First-principles data

WCoPt2 (space group I4/mmm), (100) surface, 3.8 Å film
functional: BEEF-vdW
density of states within about 0.2 eV of the Fermi energy: 0.940 states/eV per atom
spin polarization ratio near the Fermi energy: -25.28 %
maximum site-projected spin moment: 1.738 μ_B

Ti5TaRu6 (space group Immm), (001) surface, 13.0 Å film
functional: DFT-HSE06
calculated Eg: 0.00 eV

Sn2GeSi (space group I212121), P substituting for Sn (next to 2 Ge and 2 Sn), 1 in 16
functional: r2SCAN+SOC
remark: doubtful: it includes the strain energy of another functional's geometry
substitution energy E_sub: 0.51 eV

MgCN2 (space group Pnma), (010) surface, 6.5 Å film
functional: r2SCAN+rVV10
EA: 1.63 eV

LuPtAl (space group Pnma)
functional: r2SCAN+SOC
density of states within about 0.4 eV of the Fermi energy: 0.423 states/eV per atom

La3ZnO (space group Imma), neutral Zn monovacancy, supercell of 30 atoms
functional: DFT-r2SCAN
mean outward relaxation of the nearest neighbours around the defect: -0.039 angstrom
maximum host-atom displacement: 0.516 angstrom

Na2CdSnCl6 (space group R3), Se on the Cl site (site 1 of 2), 1 out of 24
functional: DFT-HSE06
lattice parameter a: 6.999 angstrom
lattice parameter c: 18.84 angstrom
average of the 4 shortest interatomic distances from the doping site: 2.750 angstrom
atomic volume change ΔΩ/Ω0: 0.144 %

Y2Ni4ZnGe3 (space group C222)
functional: DFT-HSE06
density of states within about 0.4 eV of the Fermi energy: 0.462 states/eV per atom

SmTlSe2 (space group R-3m), (11-20) slab, thickness t = 4.2 Å
functional: DFT-HSE06
remark: doubtful
EA: 3.98 eV

Ti2AgAl3 (space group P3m1), (11-20) slab, thickness t = 5.8 Å
functional: HSE12s
density of states within about 0.2 eV of the Fermi energy: 0.535 states/eV per atom

IrGa2 (space group P-62m)
functional: DFT-r2SCAN
density of states within about 0.4 eV of the Fermi energy: 0.273 states/eV per atom

Cs2PdI2Cl4 (space group I4/mmm)
functional: r2SCAN+D3(BJ)
calculated largest energy gap near the Fermi level: 0.999 eV
calculated energy of the lowest unoccupied state relative to the highest occupied state: 0.999 eV

Ba2PtInO6 (space group Fm-3m), neutral Ba monovacancy, 30-atom cell, μi = μi(pure element)
functional: DFT-HSE06
remark: doubtful: it includes the strain energy of another functional's geometry
formation enthalpy: 9.74 eV

Ti4WIn3 (space group P4/mmm)
functional: DFT-HSE06
density of states within about 0.4 eV of the Fermi energy: 0.519 states/eV per atom

NbNi4P2 (space group P42/mnm), (001) slab, thickness t = 8.8 Å
functional: DFT-HSE06
density of states within about 0.2 eV of the Fermi energy: 0.380 states/eV per atom

La8Bi3Te4Se (space group R-3m)
functional: HISS
density of states within about 0.4 eV of the Fermi energy: 0.412 states/eV per atom

Nb5CoRu5Pt (space group Imm2)
functional: DFT-r2SCAN
density: 11.10 g cm⁻³
avg. NN distance rNN: 2.603 angstrom
lattice parameter a: 4.307 angstrom
lattice parameter b: 12.83 angstrom
lattice parameter c: 6.626 angstrom
mean Ru–neighbor distance (13 nearest neighbors): 2.851 angstrom

MgCdS2 (space group P-4m2)
functional: rVV10
B0: 56 GPa

LiTa3O8 (space group P21/c)
functional: SevenNet-0+D3(BJ) (machine-learned potential)
elastic Debye temperature θD: 392.3 K

CrIr2Rh (space group P4/mmm), neutral Rh monovacancy, 32-atom cell, μi = μi(pure element)
functional: BEEF-vdW
remark: doubtful: it includes the strain energy of another functional's geometry
formation enthalpy: 2.62 eV

GdPdSb (space group P63mc), (10-10) slab, thickness t = 15.8 Å
functional: DFT-HSE06
density of states within about 0.2 eV of the Fermi energy: 0.158 states/eV per atom
spin polarization ratio near the Fermi energy: 76.39 %
maximum site-projected spin moment: 7.113 μ_B

BeCd3Zn2Te6 (space group P1), Mn on the Zn site (site 1 of 2), 1 out of 4
functional: DFT-r2SCAN
net magnetic moment of the simulation cell (spin only): 5 μ_B
maximum site-projected spin moment: 4.500 μ_B

Cs2RbAsF6 (space group Fm-3m), (110) surface, 6.6 Å film
functional: DFT-HSE06
avg. NN distance rNN: 2.316 angstrom
vertical distance between the film's topmost and bottommost nuclei: 5.700 angstrom
shortest nearest-neighbor distance: 1.785 angstrom

Y6AsSe5 (space group C2/m), neutral As-on-Se antisite (site 2 of 3), supercell of 36 atoms
functional: HSEsol
density of states within about 0.4 eV of the Fermi energy: 0.376 states/eV per atom